Simulation summary

reaction of Sc(OH)2(H2O)–NHSc(OH)2(H2O) (model compound for ScN) with HF and the H3O⁺ ion that cleaves the Sc–N linkage in water, 3 further explicit waters, etchant at 1 mol/L, its parts already together, a path on which the metal first binds the new group
functional: ωB97M-V/SMD//B3LYP-D4
remark: this method missed its lab check; includes the metal's uptake of water; the metal may hold too few waters; forms with a further bridge, which can be much lower, were left out
relative electronic energy of TS1 (Sc–F bond forming, separated reactants = 0): -242.1 kJ mol⁻¹
relative electronic energy of transition state 2 (Sc-N scission and H transfer, separated reactants as zero): -234.9 kJ mol⁻¹
ΔEel(separated reactants → product complex): -351.1 kJ mol⁻¹